Relaxed structures from a DFT study of interstitial C near the interface of nitrided SiO2 on the polar faces of 4H-SiC

They can include metastable forms and reference structures, such as a clean host or a free molecule. Learned potentials proposed many of the starting structures, and made any amorphous part.

A periodic cell (C84H3N13O62Si122, charge -2), relaxed in r2SCAN:
284
Lattice="11.0972 0 0 -0.4268 11.089 0 -0.4669 -0.38 26.8402" pbc="T T T"
C 6.522 5.847 0.422
C 7.995 0.672 0.552
C 6.43 7.258 0.583
C 1.996 2.047 0.723
C 3.321 7.29 0.737
C 0.254 7.994 0.706
C 10.094 2.986 0.797
C 1.224 5.076 0.87
N 9.312 5.92 0.941
N 8.501 8.931 0.913
N 5.378 9.722 0.938
N 10.575 11.029 0.924
N 4.952 1.371 0.962
N 7.061 3.383 0.974
N 4.106 4.201 0.99
N 2.443 10.263 0.976
Si 7.131 10.011 1.249
Si 9.721 1.174 1.308
Si 8.038 7.188 1.3
Si 5.04 8 1.291
Si 2.016 8.554 1.347
Si 10.106 9.356 1.321
Si 1.575 0.341 1.392
Si 6.66 1.786 1.376
Si 3.701 2.559 1.39
Si 0.732 3.357 1.415
Si 8.63 4.261 1.365
Si 5.822 4.572 1.37
Si 2.959 5.507 1.431
Si 4.111 10.8 1.421
Si -0.139 6.289 1.452
C 9.67 1.15 3.219
C 7.986 7.078 3.242
C 4.959 7.82 3.238
C 10.144 9.264 3.242
C 7.124 10.033 3.201
C 1.571 0.393 3.285
C 6.684 1.825 3.276
C 3.685 2.584 3.292
C 0.728 3.348 3.292
C 8.802 4.111 3.261
C 5.83 4.822 3.256
C 2.87 5.571 3.303
C -0.121 6.304 3.315
C 1.986 8.51 3.254
C 4.111 10.747 3.312
Si 7.535 5.357 3.838
Si 6.695 8.297 3.83
Si 8.829 10.494 3.84
Si 6.261 0.125 3.9
Si 3.271 0.878 3.929
Si 0.284 1.621 3.883
Si 8.384 2.376 3.858
Si 5.408 3.093 3.889
Si 2.438 3.841 3.909
Si 10.515 4.579 3.887
Si 4.579 6.081 3.864
Si 1.584 6.796 3.901
Si 9.675 7.55 3.881
Si 3.694 9.018 3.898
Si 0.721 9.749 3.893
C 6.262 0.138 5.809
C 3.275 0.885 5.824
C 0.287 1.62 5.787
C 8.398 2.365 5.775
C 5.418 3.103 5.792
C 2.432 3.846 5.805
C 10.531 4.582 5.789
C 7.54 5.338 5.771
C 4.572 6.072 5.782
C 1.578 6.802 5.806
C 9.679 7.549 5.791
C 6.688 8.291 5.77
C 3.693 9.018 5.811
C 0.721 9.749 5.798
C 8.826 10.493 5.763
Si 1.567 0.383 6.405
Si 9.673 1.125 6.381
Si 6.695 1.869 6.402
Si 3.715 2.615 6.409
Si 0.718 3.351 6.394
Si 8.812 4.102 6.376
Si 5.845 4.838 6.395
Si 2.87 5.576 6.4
Si -0.141 6.315 6.392
Si 7.966 7.056 6.391
Si 4.988 7.791 6.402
Si 1.996 8.522 6.429
Si 10.106 9.267 6.402
Si 7.119 10 6.4
Si 4.128 10.737 6.425
C 1.571 0.377 8.294
C 9.678 1.116 8.276
C 6.697 1.873 8.309
C 3.724 2.616 8.299
C 0.724 3.349 8.292
C 8.816 4.1 8.271
C 5.84 4.832 8.306
C 2.871 5.573 8.296
C -0.143 6.317 8.287
C 7.973 7.052 8.308
C 4.986 7.785 8.314
C 1.994 8.519 8.337
C 10.108 9.269 8.312
C 7.119 10.001 8.31
C 4.13 10.737 8.331
Si -0.13 -0.096 8.929
Si 7.976 0.638 8.926
Si 4.989 1.378 8.936
Si 2.024 2.092 8.884
Si 10.081 2.851 8.857
Si 7.122 3.604 8.923
Si 4.139 4.34 8.939
Si 1.155 5.106 8.882
Si 9.257 5.814 8.919
Si 6.266 6.555 8.934
Si 0.281 8.03 8.946
Si 8.403 8.777 8.933
Si 5.413 9.501 8.943
Si 3.282 7.288 8.951
Si 2.419 10.245 8.955
C 10.078 2.845 10.718
C -0.119 -0.089 10.846
C 7.98 0.641 10.835
C 4.986 1.376 10.841
C 2.037 2.079 10.754
C 7.131 3.606 10.832
C 1.159 5.115 10.755
C 9.265 5.808 10.836
C 6.27 6.552 10.844
C 8.408 8.785 10.839
C 4.142 4.338 10.861
C 3.274 7.279 10.869
C 0.272 8.025 10.867
C 5.408 9.491 10.854
C 2.415 10.238 10.875
Si 0.724 3.344 11.151
Si 9.7 1.153 11.434
Si 6.694 1.882 11.439
Si 8.858 4.072 11.434
Si 7.985 7.054 11.437
Si 1.581 0.404 11.498
Si 3.698 2.61 11.46
Si 5.86 4.83 11.477
Si 2.84 5.549 11.487
Si -0.128 6.284 11.485
Si 4.982 7.757 11.492
Si 1.978 8.503 11.487
Si 10.111 9.288 11.476
Si 7.114 10.006 11.453
Si 4.134 10.734 11.46
C 0.728 3.336 12.88
C 9.72 1.178 13.342
C 6.68 1.89 13.316
C 7.996 7.064 13.31
C 7.108 10.014 13.347
C 3.683 2.618 13.377
C 8.896 4.056 13.364
C 5.901 4.838 13.403
C 2.821 5.509 13.434
C 4.965 7.727 13.424
C 1.965 8.492 13.379
C 10.11 9.319 13.395
C 4.133 10.718 13.356
C 1.586 0.424 13.499
C -0.132 6.26 13.451
Si 6.253 0.164 13.945
Si 0.353 1.846 13.903
Si 8.401 2.364 13.932
Si 2.208 3.743 13.893
Si -0.38 4.39 13.904
Si 7.66 5.338 13.931
Si 3.683 8.989 13.931
Si 8.802 10.56 13.95
Si 3.328 0.893 14.004
Si 5.419 3.132 13.992
Si 9.675 7.59 13.964
Si 6.696 8.27 13.976
Si 4.547 5.966 14.062
Si 1.564 6.739 14.084
Si 0.717 9.751 14.074
C 0.73 3.308 15.202
O 7.959 5.46 15.55
H 6.711 8.264 15.458
O 3.631 0.969 15.632
O 8.383 2.193 15.577
O 3.494 8.949 15.558
O 8.554 10.741 15.59
N 6.3 0.406 15.694
O 4.545 5.675 15.709
N 9.512 7.785 15.682
N 5.374 3.1 15.759
N 0.745 9.436 15.827
N 1.637 6.801 15.867
Si 7.92 0.753 16.202
Si 5.053 1.458 16.289
H 0.715 3.283 16.292
Si 2.141 8.442 16.297
Si 8.991 6.331 16.443
Si 5.01 4.489 16.742
O 10.361 5.454 16.722
Si -0.608 8.783 16.709
Si 0.624 6.261 17.188
O 6.123 5.169 17.721
O 0.043 7.69 17.732
O 7.919 0.857 17.783
O 3.92 3.912 17.843
O 8.215 6.786 17.757
O 2.61 8.422 17.823
O 9.795 9.705 17.841
O 4.89 1.488 17.902
Si 6.876 6.345 18.537
O 1.2 5.66 18.602
O 5.947 7.664 18.708
Si 4 2.563 18.759
O 0.27 0.665 18.889
O 2.513 1.983 19.003
Si 7.624 0.366 19.288
O 6.018 10.334 19.316
Si 10.02 10.459 19.253
Si 2.472 8.851 19.361
O 2.069 10.417 19.36
Si 1.723 0.731 19.614
Si 5.537 8.833 19.76
O 8.564 10.791 19.791
O 7.45 5.799 19.935
O 10.163 6.163 20.046
Si 0.701 6.362 20.029
O 3.946 8.777 20.007
O 7.434 1.715 20.146
O 1.433 7.835 20.083
O 4.681 2.748 20.195
O -0.368 9.791 20.585
Si 8.832 5.505 20.738
O 8.908 3.876 20.87
O 6.24 8.453 21.149
O 1.446 0.818 21.218
Si 7.917 2.684 21.368
O 1.193 5.675 21.406
Si 5.121 2.522 21.736
O 6.527 3.316 21.932
Si 0.225 10.629 21.879
O 5.465 0.984 22.138
O 8.687 6.175 22.179
O 7.592 10.441 22.158
O 8.687 1.823 22.5
Si 6.641 9.192 22.521
O 3.892 2.958 22.661
O 10.527 0.008 22.797
O 1.269 9.839 22.83
Si 8.973 0.314 23.035
Si 1.325 5.758 23.026
O 5.342 9.753 23.292
O 6.443 5.702 23.446
Si 7.788 6.594 23.447
O 7.439 8.161 23.414
Si 5.298 0.186 23.549
O 1.791 4.288 23.478
O 2.455 6.821 23.467
O 3.729 0.177 23.838
O -0.039 6.15 23.776
Si 3.139 3.556 23.964
Si 2.086 10.273 24.187
O 8.603 -0.016 24.582
O 4.206 4.573 24.588
Si 5.432 5.629 24.722
O 4.723 7.108 24.725
O 6.142 0.853 24.772
O 8.664 6.49 24.775
Si 3.141 7.415 24.814
O 2.731 8.976 24.877
O 2.61 2.457 25.02
Si 10.152 6.04 25.133
O 1.548 0.044 25.152
O -0.074 2.072 25.211
O 8.283 2.342 25.322
O 10.039 4.433 25.41
Si 7.596 0.858 25.546
Si 1.408 1.581 25.694
Si 9.739 2.892 25.828
O 6.395 5.096 25.902
O 2.578 6.685 26.148
O -0.274 7.175 26.125
H 0.807 4.693 26.62

A periodic cell (C84H3N13O62Si122, charge -2), relaxed in r2SCAN:
284
Lattice="11.0972 0 0 -0.4268 11.089 0 -0.4669 -0.38 26.8402" pbc="T T T"
C 5.83 9.115 0.373
N 5.128 10.309 0.393
C 8.033 0.683 0.524
C 1.997 2.09 0.749
C 3.332 7.294 0.715
C 0.304 7.933 0.715
C 10.135 2.937 0.811
C 6.442 6.358 0.757
C 1.233 5.059 0.893
N 8.596 8.684 0.9
N 10.528 10.974 0.927
N 4.913 1.594 0.956
N 7.117 3.548 0.982
N 4.183 4.357 1
N 9.309 5.787 1.016
N 2.317 10.309 0.965
Si 7.256 9.861 1.104
Si 5.163 7.7 1.206
Si 9.714 1.132 1.308
Si 6.643 1.841 1.326
Si 2.046 8.582 1.328
Si 10.152 9.258 1.329
Si 3.983 10.976 1.307
Si 1.512 0.357 1.404
Si 3.705 2.706 1.405
Si 0.751 3.347 1.447
Si 8.78 4.114 1.434
Si 5.88 4.721 1.444
Si 8.106 7.041 1.389
Si 2.947 5.563 1.452
Si -0.123 6.248 1.482
C 7.137 10.013 3.128
C 9.675 1.14 3.222
C 6.695 1.846 3.237
C 4.99 7.766 3.193
C 1.997 8.511 3.235
C 10.152 9.249 3.246
C 4.111 10.763 3.23
C 1.557 0.408 3.293
C 3.679 2.629 3.304
C 0.731 3.349 3.319
C 8.826 4.083 3.311
C 5.854 4.822 3.317
C 2.874 5.58 3.323
C -0.112 6.296 3.338
C 7.992 7.044 3.276
Si 6.273 0.12 3.807
Si 6.697 8.299 3.797
Si 3.719 9.018 3.821
Si 8.821 10.486 3.823
Si 3.274 0.889 3.903
Si 0.28 1.619 3.901
Si 8.387 2.344 3.879
Si 5.415 3.084 3.897
Si 2.435 3.854 3.94
Si 10.536 4.572 3.929
Si 7.554 5.329 3.916
Si 4.581 6.076 3.905
Si 1.597 6.809 3.914
Si 9.692 7.545 3.903
Si 0.735 9.755 3.888
C 6.268 0.134 5.758
C 3.278 0.889 5.806
C 0.286 1.62 5.801
C 8.4 2.354 5.787
C 5.423 3.094 5.799
C 2.431 3.849 5.827
C 10.538 4.578 5.818
C 7.551 5.327 5.81
C 4.575 6.061 5.807
C 1.583 6.804 5.815
C 9.685 7.543 5.802
C 6.694 8.283 5.753
C 3.71 9.015 5.764
C 0.729 9.748 5.794
C 8.83 10.483 5.753
Si 1.575 0.383 6.402
Si 9.676 1.112 6.388
Si 6.695 1.851 6.397
Si 3.717 2.61 6.413
Si 0.723 3.345 6.417
Si 8.822 4.086 6.402
Si 5.845 4.825 6.416
Si 2.872 5.575 6.42
Si -0.133 6.314 6.409
Si 7.97 7.058 6.402
Si 4.994 7.792 6.393
Si 2.014 8.527 6.416
Si 10.113 9.267 6.401
Si 7.119 9.998 6.379
Si 4.138 10.735 6.391
C 1.579 0.373 8.293
C 9.682 1.108 8.282
C 6.7 1.863 8.307
C 3.728 2.611 8.304
C 0.729 3.344 8.308
C 8.822 4.091 8.287
C 5.845 4.825 8.319
C 2.874 5.571 8.309
C -0.137 6.315 8.298
C 7.977 7.049 8.313
C 4.99 7.783 8.309
C 2.006 8.519 8.329
C 10.115 9.266 8.312
C 7.122 9.997 8.298
C 4.137 10.733 8.312
Si -0.122 -0.101 8.932
Si 7.979 0.63 8.927
Si 4.993 1.37 8.935
Si 2.03 2.086 8.892
Si 10.086 2.841 8.869
Si 7.125 3.594 8.931
Si 4.141 4.333 8.948
Si 1.159 5.103 8.895
Si 9.262 5.81 8.928
Si 6.268 6.553 8.937
Si 0.29 8.03 8.947
Si 8.407 8.777 8.931
Si 5.417 9.5 8.937
Si 3.288 7.288 8.953
Si 2.428 10.242 8.95
C 10.082 2.84 10.727
C -0.113 -0.092 10.849
C 7.984 0.636 10.837
C 4.99 1.37 10.842
C 2.041 2.074 10.761
C 7.134 3.6 10.837
C 1.162 5.111 10.765
C 9.268 5.805 10.842
C 6.273 6.549 10.846
C 8.412 8.783 10.839
C 4.144 4.333 10.867
C 3.279 7.276 10.872
C 0.278 8.023 10.868
C 5.412 9.488 10.851
C 2.421 10.234 10.874
Si 0.728 3.339 11.159
Si 9.704 1.147 11.439
Si 6.697 1.875 11.443
Si 8.861 4.067 11.44
Si 7.987 7.052 11.439
Si 1.587 0.399 11.503
Si 3.703 2.604 11.465
Si 5.863 4.826 11.479
Si 2.843 5.547 11.493
Si -0.124 6.282 11.49
Si 4.985 7.756 11.494
Si 1.983 8.5 11.491
Si 10.116 9.285 11.477
Si 7.117 10.002 11.454
Si 4.138 10.73 11.463
C 0.731 3.332 12.888
C 9.722 1.174 13.346
C 6.682 1.887 13.319
C 7.996 7.062 13.312
C 7.109 10.012 13.349
C 3.686 2.615 13.383
C 8.897 4.054 13.37
C 5.902 4.836 13.404
C 2.823 5.507 13.441
C 4.967 7.726 13.426
C 1.966 8.489 13.384
C 10.112 9.316 13.397
C 4.134 10.715 13.362
C 1.589 0.421 13.507
C -0.132 6.257 13.455
Si 6.254 0.162 13.95
Si 0.355 1.842 13.909
Si 8.403 2.361 13.934
Si 2.211 3.74 13.9
Si -0.378 4.388 13.911
Si 7.66 5.336 13.934
Si 3.683 8.986 13.938
Si 3.332 0.891 14.014
Si 5.421 3.131 13.995
Si 9.675 7.588 13.966
Si 6.697 8.268 13.978
Si 8.803 10.556 13.951
Si 4.55 5.966 14.064
Si 1.564 6.735 14.089
Si 0.717 9.748 14.08
C 0.731 3.305 15.209
H 6.711 8.263 15.46
O 3.638 0.971 15.643
O 8.386 2.191 15.579
O 7.947 5.462 15.554
O 3.489 8.943 15.566
O 8.556 10.737 15.592
N 6.301 0.407 15.699
O 4.552 5.682 15.711
N 9.506 7.784 15.684
N 5.379 3.105 15.762
N 0.741 9.433 15.834
N 1.628 6.796 15.874
Si 7.923 0.751 16.202
Si 5.059 1.464 16.298
H 0.716 3.28 16.299
Si 2.136 8.436 16.304
Si 8.981 6.332 16.445
Si 5.014 4.495 16.743
O 10.349 5.453 16.725
Si -0.618 8.783 16.713
Si 0.609 6.26 17.192
O 6.125 5.172 17.727
O 0.031 7.69 17.738
O 7.92 0.854 17.782
O 3.922 3.926 17.844
O 8.211 6.79 17.763
O 2.601 8.404 17.831
O 9.773 9.699 17.845
O 4.91 1.509 17.915
Si 6.87 6.353 18.542
O 1.164 5.656 18.615
O 5.938 7.669 18.711
Si 3.997 2.577 18.759
O 0.265 0.667 18.851
O 2.509 1.981 18.948
Si 10.011 10.472 19.243
Si 7.616 0.373 19.287
O 6.019 10.333 19.324
O 2.057 10.415 19.343
Si 2.46 8.849 19.365
Si 1.719 0.738 19.573
O 8.993 -0.264 19.799
Si 5.527 8.835 19.766
O 7.437 5.815 19.947
Si 0.682 6.365 20.041
O 3.935 8.785 20.01
O 7.404 1.728 20.132
O 10.14 6.196 20.104
O 1.424 7.832 20.096
O 4.62 2.771 20.222
O -0.364 9.818 20.575
Si 8.806 5.511 20.765
O 8.906 3.88 20.858
O 1.446 0.859 21.174
O 6.222 8.449 21.159
Si 7.899 2.697 21.349
O 1.187 5.644 21.399
Si 5.109 2.571 21.754
O 6.521 3.362 21.9
Si 0.229 10.679 21.854
O 5.44 1.034 22.155
O 8.603 6.13 22.225
O 7.612 10.402 22.163
O 8.641 1.821 22.486
Si 6.617 9.189 22.532
O 3.939 3.06 22.73
O 10.53 0.069 22.761
O 1.273 9.915 22.819
Si 8.969 0.32 23.013
Si 1.294 5.773 23.015
O 5.328 9.796 23.276
O 2.333 6.917 23.447
O 7.361 8.132 23.445
O 1.833 4.354 23.537
Si 7.755 6.58 23.515
Si 5.298 0.224 23.567
O 6.446 5.647 23.652
O -0.102 6.111 23.735
O 3.732 0.217 23.875
Si 3.175 3.625 24.038
Si 2.059 10.344 24.195
O 8.634 -0.003 24.566
O 4.61 7.228 24.556
O 4.23 4.615 24.737
O 6.18 0.899 24.75
Si 5.328 5.8 24.814
O 8.663 6.523 24.825
Si 3.038 7.494 24.79
O 2.599 9.026 24.917
O 1.52 0.121 25.146
O 2.634 2.515 25.072
Si 10.153 6.041 25.127
O -0.053 2.132 25.212
O 8.298 2.359 25.327
Si 7.625 0.857 25.536
O 10.016 4.452 25.456
Si 1.419 1.64 25.719
Si 9.747 2.9 25.838
O 2.59 6.679 26.121
O -0.246 7.132 26.13
O 6.157 5.728 26.18
H 0.813 4.685 26.643

A periodic cell (C84H3N13O62Si122, charge -1, net moment 1 μB), relaxed in r2SCAN:
284
Lattice="11.0972 0 0 -0.4268 11.089 0 -0.4669 -0.38 26.8402" pbc="T T T"
C 7.971 0.722 0.565
C 2.024 2.059 0.725
C 3.292 7.309 0.705
C 0.218 7.941 0.698
C 10.124 2.935 0.814
N 5.001 1.378 0.946
C 1.212 5.054 0.876
C 6.174 6.497 0.917
N 5.403 9.559 0.911
N 10.555 10.989 0.914
N 7.085 3.623 1.001
N 4.169 4.268 0.992
N 8.395 8.899 0.961
N 2.447 10.256 0.955
N 9.284 5.785 1.074
Si 8.012 7.089 1.196
Si 9.726 1.14 1.32
Si 1.988 8.552 1.333
Si 10.049 9.309 1.308
Si 7.105 10.033 1.294
Si 1.577 0.331 1.376
Si 6.676 1.92 1.371
Si 3.748 2.586 1.381
Si 0.758 3.332 1.435
Si 2.94 5.52 1.425
Si 4.999 7.855 1.39
Si 4.139 10.755 1.385
Si 8.779 4.141 1.464
Si 5.81 4.779 1.47
Si -0.165 6.242 1.488
C 9.679 1.137 3.229
C 7.984 7.071 3.234
C 1.997 8.502 3.242
C 10.139 9.247 3.227
C 7.117 10.044 3.222
C 1.578 0.384 3.269
C 6.702 1.861 3.266
C 3.707 2.593 3.281
C 0.742 3.337 3.305
C 8.825 4.084 3.328
C 5.842 4.822 3.339
C 2.879 5.572 3.303
C -0.113 6.294 3.34
C 4.973 7.796 3.28
C 4.134 10.741 3.277
Si 6.269 0.146 3.901
Si 3.283 0.876 3.909
Si 0.295 1.608 3.893
Si 8.4 2.356 3.905
Si 5.422 3.094 3.921
Si 2.45 3.837 3.919
Si 10.541 4.569 3.931
Si 7.555 5.358 3.905
Si 4.578 6.069 3.928
Si 1.59 6.794 3.918
Si 9.671 7.54 3.888
Si 6.714 8.291 3.859
Si 3.701 9.018 3.901
Si 0.723 9.74 3.884
Si 8.836 10.487 3.853
C 6.269 0.143 5.806
C 3.286 0.88 5.807
C 0.296 1.612 5.791
C 8.407 2.352 5.802
C 5.428 3.094 5.812
C 2.444 3.841 5.809
C 10.547 4.573 5.815
C 7.555 5.333 5.806
C 4.574 6.067 5.817
C 1.588 6.798 5.814
C 9.686 7.542 5.796
C 6.696 8.286 5.784
C 3.703 9.016 5.806
C 0.727 9.741 5.788
C 8.835 10.484 5.767
Si 1.578 0.375 6.406
Si 9.686 1.113 6.4
Si 6.703 1.863 6.429
Si 3.724 2.606 6.421
Si 0.732 3.341 6.413
Si 8.827 4.092 6.406
Si 5.853 4.83 6.425
Si 2.873 5.569 6.425
Si -0.132 6.312 6.41
Si 7.979 7.055 6.417
Si 4.994 7.791 6.423
Si 2.004 8.52 6.435
Si 10.115 9.259 6.41
Si 7.126 10 6.41
Si 4.136 10.738 6.429
C 1.581 0.371 8.291
C 9.688 1.11 8.285
C 6.705 1.868 8.323
C 3.729 2.61 8.304
C 0.734 3.342 8.3
C 8.825 4.095 8.287
C 5.848 4.827 8.321
C 2.875 5.568 8.308
C -0.135 6.314 8.295
C 7.98 7.05 8.32
C 4.991 7.784 8.322
C 2.002 8.517 8.337
C 10.117 9.265 8.313
C 7.126 10 8.312
C 4.137 10.735 8.329
Si -0.119 -0.101 8.938
Si 7.985 0.634 8.941
Si 4.995 1.374 8.948
Si 2.031 2.086 8.895
Si 10.09 2.844 8.872
Si 7.13 3.599 8.942
Si 1.16 5.101 8.895
Si 9.265 5.811 8.935
Si 6.272 6.553 8.948
Si 8.411 8.777 8.943
Si 4.143 4.334 8.953
Si 3.287 7.286 8.962
Si 0.288 8.027 8.956
Si 5.419 9.501 8.953
Si 2.427 10.242 8.961
C 10.085 2.842 10.726
C -0.111 -0.09 10.848
C 7.987 0.639 10.843
C 4.991 1.374 10.846
C 2.042 2.075 10.759
C 7.137 3.604 10.841
C 1.163 5.112 10.76
C 9.27 5.807 10.843
C 6.274 6.551 10.849
C 8.414 8.785 10.842
C 4.146 4.335 10.866
C 3.279 7.277 10.872
C 0.278 8.024 10.869
C 5.413 9.491 10.857
C 2.422 10.237 10.876
Si 0.73 3.341 11.161
Si 9.708 1.15 11.444
Si 6.7 1.879 11.45
Si 8.865 4.071 11.445
Si 7.989 7.054 11.443
Si 1.588 0.402 11.507
Si 3.703 2.607 11.47
Si 5.864 4.828 11.485
Si 2.843 5.547 11.493
Si -0.123 6.282 11.493
Si 4.986 7.757 11.499
Si 1.984 8.503 11.492
Si 10.117 9.287 11.48
Si 7.119 10.005 11.462
Si 4.14 10.733 11.469
C 0.733 3.335 12.887
C 9.726 1.177 13.346
C 6.685 1.889 13.321
C 7.998 7.064 13.31
C 3.687 2.617 13.382
C 8.901 4.056 13.369
C 5.903 4.837 13.404
C 2.823 5.51 13.431
C -0.129 6.26 13.45
C 4.968 7.728 13.425
C 1.969 8.495 13.377
C 10.113 9.32 13.392
C 7.111 10.013 13.352
C 4.138 10.719 13.361
C 1.591 0.424 13.502
Si 0.358 1.846 13.911
Si 8.406 2.365 13.937
Si 2.212 3.744 13.899
Si -0.375 4.391 13.912
Si 7.662 5.338 13.932
Si 3.686 8.991 13.934
Si 6.257 0.164 13.955
Si 3.333 0.893 14.013
Si 5.422 3.131 13.996
Si 9.678 7.592 13.96
Si 6.699 8.268 13.981
Si 8.806 10.559 13.953
Si 4.547 5.968 14.06
Si 1.568 6.743 14.08
Si 0.718 9.753 14.075
C 0.736 3.309 15.209
O 7.953 5.463 15.548
H 6.712 8.26 15.463
O 3.637 0.968 15.64
O 8.389 2.196 15.579
O 3.493 8.956 15.559
O 8.559 10.742 15.591
N 6.305 0.41 15.702
O 4.529 5.675 15.7
N 9.509 7.791 15.672
N 5.374 3.101 15.758
N 0.74 9.443 15.824
N 1.639 6.812 15.856
Si 7.928 0.756 16.204
Si 5.057 1.462 16.299
H 0.721 3.284 16.298
Si 2.137 8.453 16.294
Si 8.988 6.338 16.433
Si 5.001 4.492 16.732
O 10.358 5.458 16.699
Si -0.616 8.787 16.703
Si 0.62 6.265 17.163
O 6.12 5.179 17.69
O 8.215 6.804 17.743
O 0.038 7.69 17.721
O 7.936 0.864 17.783
O 3.916 3.924 17.84
O 2.596 8.443 17.82
O 9.772 9.698 17.837
O 4.899 1.504 17.913
Si 6.872 6.348 18.508
O 1.199 5.659 18.569
O 5.948 7.67 18.688
Si 3.999 2.58 18.76
O 0.272 0.659 18.85
O 2.514 1.994 18.994
Si 10.015 10.464 19.236
Si 7.632 0.378 19.286
O 6.025 10.346 19.308
Si 2.466 8.864 19.36
O 2.069 10.431 19.383
Si 1.714 0.746 19.595
Si 5.534 8.842 19.733
O 8.998 -0.279 19.804
O 7.449 5.75 19.881
O 10.165 6.182 20.04
Si 0.703 6.363 19.988
O 3.946 8.786 19.989
O 7.453 1.737 20.137
O 1.432 7.834 20.075
O 4.664 2.786 20.206
O -0.367 9.799 20.567
Si 8.825 5.519 20.708
O 8.957 3.896 20.887
O 6.229 8.455 21.125
O 1.402 0.861 21.193
O 1.225 5.626 21.329
Si 7.956 2.703 21.354
Si 5.181 2.55 21.718
Si 0.207 10.656 21.849
O 6.573 3.36 21.902
O 5.511 1.006 22.103
O 8.589 6.245 22.106
O 7.563 10.427 22.176
O 8.684 1.82 22.502
Si 6.568 9.201 22.504
O 4.034 2.96 22.748
O 10.511 -0.002 22.788
O 1.273 9.9 22.805
Si 1.36 5.725 22.936
Si 8.959 0.306 23.022
O 5.264 9.789 23.243
O 2 4.341 23.403
O 2.226 6.985 23.422
Si 5.283 0.23 23.513
Si 7.823 6.66 23.454
O 7.268 8.16 23.455
O 6.595 5.638 23.703
O -0.015 5.865 23.723
O 3.715 0.264 23.823
Si 3.264 3.586 24.007
Si 2.063 10.365 24.154
O 4.573 7.203 24.275
O 8.614 -0.001 24.588
O 8.947 6.791 24.56
O 4.312 4.576 24.709
Si 5.341 5.826 24.721
Si 3.051 7.523 24.701
O 6.138 0.854 24.761
O 2.669 9.073 24.895
O 1.519 0.135 25.118
O 2.642 2.535 25.069
Si 10.22 6.03 25.07
O -0.051 2.202 25.222
O 8.259 2.352 25.354
Si 7.588 0.856 25.53
O 9.854 4.493 25.485
Si 1.42 1.657 25.689
Si 9.709 2.922 25.841
O 2.756 6.726 26.096
O -0.17 7.082 26.13
C 6.055 6.098 26.333
O 7.273 6.649 26.275
H 0.782 4.678 26.624
